First-principles data

According to HISS, an O vacancy holding two H in amorphous In-Zn oxide (In:Zn = 1:5) (mean over sites) (remark: a learned potential made the glass; not checked against measurements; in r2SCAN it would probably ionise first at some sites) has a min. hopping barrier (single hop), H moving among metals, charge state 0 of 1.10 eV. At the HSE06 level, H interstitial in low-density amorphous InGaZnO4 (4.75 g/cm³) (mean over 7 sites with 1 In + 2 Zn around the hydroxyl's O) (remark: a learned potential made the glass; not checked against measurements) shows a lowest barrier for a single proton hop to another O in the +1 charge state of 0.77 eV. According to HISS, interstitial H in amorphous In-Ga-Zn oxide (In:Ga:Zn = 2:1:3) (mean over sites) (remark: a learned potential made the glass; not checked against measurements; in r2SCAN it would probably ionise first at some sites) has a min. hopping barrier (single hop), H moving among metals, charge state -1 of 0.87 eV. According to HSE06 (relaxed in HSE06), an H at an O vacancy site in amorphous Ga Zn oxide with Ga and Zn in the atomic ratio 2:1 (mean over sites) (remark: a learned potential made the glass; not checked against measurements) has an easiest single-hop barrier for conversion of metal-bound hydrogen to hydroxyl, charge state +1 of 1.37 eV and a min. hopping barrier (single hop), H moving among metals, charge state +1 of 1.87 eV. According to HSE06, interstitial H in amorphous Ga-Zn-O with an Ga/Zn atomic ratio of 1/2 (mean over 6 sites with 1 Ga + 1 Zn around the site) (remark: a learned potential made the glass; not checked against measurements; in r2SCAN it would probably ionise first at some sites; a larger cell would probably lower r2SCAN's barrier at some sites) has an easiest single-hop barrier for conversion of metal-bound hydrogen to hydroxyl, charge state -1 of 1.27 eV. According to HSE06, a doubly H-occupied O vacancy in amorphous indium gallium zinc oxide (In:Ga:Zn = 2:1:1) (mean over sites) (remark: a learned potential made the glass; not checked against measurements) has a min. hopping barrier (single hop), H moving among metals, charge state 0 of 0.55 eV and a minimum single-hop activation energy for 2 M–H → M–H + OH (q = 0) of 1.00 eV. According to HSE06, O-vacancy defect in an a-In-Zn-O film composition of In:Zn = 1:2 (atomic) (mean over 8 sites with 1 In + 3 Zn around the O site) (remark: a learned potential made the glass; not checked against measurements) has a lowest single-hop vacancy migration barrier, charge +2 of 0.61 eV. At the HSE06 level, an O vacancy with two H inside, in amorphous InZnO (cation ratio In:Zn = 1:1) (mean over sites) (remark: a learned potential made the glass; not checked against measurements; a larger cell would probably lower r2SCAN's barrier at most sites) shows a minimum single-hop activation energy for 2 M–H → H2 (q = 0) of 1.24 eV and a minimum single-hop activation energy for 2 M–H → M–H + OH (q = 0) of 1.04 eV.